Calculated properties

BEEF-vdW predicts that PbHg3Te4 (P-43m, no. 215) has an atomic volume of 41.5 Å^3/atom. HISS predicts that SrAg4Zn (P-6m2, no. 187) has an elastic stiffness c44 of 23.26 GPa, a Hill-averaged Poisson ratio of 0.308, a polycrystalline longitudinal sound velocity of 3.557 km/s, a polycrystalline transverse sound velocity of 1.875 km/s and a Debye temperature from elastic wave velocities of 223.3 K. MACE-MPA-0 (machine-learned potential) gives Li7NbO6 (R3, no. 146) an atomic volume of 9.6 Å^3/atom. PBEsol gives LiLuNiPb (F-43m, no. 216) ((001) in-plane biaxial strain of +0.5%) (remark: doubtful) an average electron effective mass of 0.67 m₀.